NiPd2In (F-43m) by PBEsol => unit-cell parameter a 6.178 Å, theoretical density 10.88 g/cm^3, average distance from each atom to its closest neighbor 2.675 Å, shortest center-to-vertex distance in the Pd coordination polyhedron 2.675 Å, maximum first-shell bond length around palladium 2.675 Å
Na4MnN2S (P4/mmm), at 1.5 GPa by PBEsol => N(E) within ~0.2 eV of E$_{F}$ 0.221 states/eV per atom
CdMnSSe (R3m) by AM05 (remark: not the ground state) => maximum local spin moment 4.391 μB
WTi$_{2}$VO$_{8}$ (C2/m) by PBE => unit-cell parameter a 9.398 Å, lattice constant b 5.933 Å, unit-cell parameter c 4.699 Å, theoretical density 5.814 g/cm^3, average distance from each atom to its closest neighbor 1.958 Å, ∠(a, c) of the conventional cell 91.00 degrees
Pt$_{3}$SeS$_{5}$, ultrathin sheet, biaxial in-plane strain ε = +0.75% by PBEsol (remark: doubtful) => VBM depth below vacuum 6.33 eV
Al2PN (R3m) by PET-OMat-S (machine-learned potential) => E$_{form}$ -0.70 eV/atom
NaZnAs (P4/nmm), +2.25% biaxial strain in the (001) plane, other dimensions held by SevenNet-l3i5 (machine-learned potential) => strain energy 5.428 meV atom⁻¹, average in-plane stress (tensile positive) 1.768 GPa
AuAlAsI (R3m), -0.8% equibiaxial strain in (0001) by PBE => calculated E$_{gap}$ 0.86 eV
LiAgCo$_{2}$O$_{4}$ (P6$_{3}$/mmc) by PBE+U => maximum local spin moment 0.000 μB
Al$_{4}$GeO$_{8}$ (C2/m) by MACE-MPA-0 (machine-learned potential) (remark: without LO-TO splitting) => highest phonon wavenumber at q = 0 (without LO–TO splitting) 835 1/cm
LaSc$_{2}$S$_{4}$Br (P4/mmm) by MACE-MPA-0 (machine-learned potential) => E$_{form}$ -1.90 eV/atom
In3GaTe4 (I422), +4.5% biaxial strain in the (001) plane by PBE (remark: doubtful: the gap is so narrow that the bands may be inverted) => effective mass of electrons 0.31 m_0